Calculated properties

| Crystal | Symmetry | System | Method | Remark | log10 of the vacancy concentration per host atom required to trap 50% of the N at 100 °C | log10 of the vacancy concentration per host atom required to trap 50% of the N at 400 °C | log10 of the vacancy concentration per host atom required to trap 50% of the N at 800 °C |
|---|---|---|---|---|---|---|---|
| TiAl3 (titanium trialuminide) | I4/mmm | nitrogen trapped by the aluminum vacancy, lowest in energy of the symmetry-distinct Al sites | RPBE on rescaled r2SCAN geometries | not checked against measurements | -13.9 | -8.0 | -5.3 |
| Pd2Si (palladium silicide) | P-62m | nitrogen trapped by the silicon vacancy, lowest in energy of the symmetry-distinct Si sites | PBEsol on rescaled r2SCAN geometries | not checked against measurements; the whole cell distorts, so it may depend much on the cell's size | -9.4 | -5.5 | -3.6 |
| TaC (tantalum carbide) | Fm-3m | nitrogen trapped by the tantalum vacancy | r2SCAN+rVV10 on rescaled r2SCAN geometries | not checked against measurements | -39.4 | -22.4 | -14.5 |
| Ni3Si (trinickel silicide) | Pm-3m | nitrogen trapped by the nickel vacancy | RPBE on rescaled r2SCAN geometries | not checked against measurements | -12.1 | -7.2 | -4.9 |
| PtAl2 (platinum dialuminide) | Fm-3m | nitrogen trapped by the aluminum vacancy | r²SCAN | not checked against measurements; a lower, broken-up form of the interstitial isn't counted | -12.7 | -7.2 | -4.7 |
| TiSi2 | Fddd | N trapped at a vacancy of Si | r²SCAN | not checked against measurements | -16.2 | -9.3 | -6.1 |